{"formula": "substitutional Sn on Si site 7 (7 Ti and 2 Si neighbors) in the film of the amorphous Ti0.62Si0.38/Si contact (sample 1)", "xc": "r2SCAN (VASP, relaxed, spin orbit: False)", "bulk-to-site segregation energy [eV]": 0.61, "electron Schottky barrier shift Δφ_Bn [eV]": -0.0504, "volume change on adding the dopant [Å^3]": 8.20}
{"formula": "Σ7(123) grain boundary in Mo with vacancies at both the loose and tight sites", "xc": "LDA (SIESTA, unrelaxed, minimal basis)", "specific resistance AR [fΩ m²]": 0.816}
{"formula": "O-doped Cu Σ11(113) grain boundary (interstitial site 1, 3-fold cell)", "xc": "LDA (Quantum ESPRESSO, on a learned potential's structure)", "per-defect segregation energy [eV]": -0.818, "interfacial energy of the grain boundary [J m-2]": -0.0378}
{"formula": "oxygen on Ir_ML/Os(0001)", "xc": "r2SCAN (our DFT code)", "oxygen adsorption energy (θ = 1/4 ML) [eV]": -1.54, "differential O adsorption energy from 1/4 to 1/2 ML [eV]": -1.10, "ΔE_ads(O, 1/2 → 1 ML) [eV]": -0.22, "wavenumber of the perpendicular mode of adsorbed O at 1/4 ML [cm⁻¹]": 514}
{"formula": "B_i in the a-Co0.50Si0.50 layer of a contact to Si (site 1, coordination 1 Co + 3 Si, sample 1)", "xc": "HSE06+SOC", "bulk-to-site segregation energy [eV]": -1.12, "electron Schottky barrier shift Δφ_Bn [eV]": 0.00886}
{"formula": "interstitial Ga in the amorphous film of an a-Ti0.33(Si,Ge)0.67/Si0.5Ge0.5 contact (site 1, 4 Ge and 1 Si neighbors, sample 1)", "xc": "a tunnelling model on r2SCAN (VASP, relaxed)", "log base 10 of the area-specific contact resistance in Ω cm²": -9.16}
{"formula": "(10-13) GB in Ru (form II) with S_Ru (loose site) + S_Ru (tight site)", "xc": "r2SCAN (CP2K, on a learned potential's structure)", "specific resistance AR [fΩ m²]": 0.712}
{"formula": "arsenic replacing silicon at site 1 (surrounded by 2 Pt and 2 Si) in atomic plane 1 of sample 2 of an amorphous Pt0.50Si0.50 contact on silicon", "xc": "r2SCAN meta-GGA", "volume change on adding the dopant [Å^3]": 5.24, "residual energy following removal of the dopant impurity [eV]": 0.0019, "absolute residual volume change after dopant removal [Å^3]": 0.24}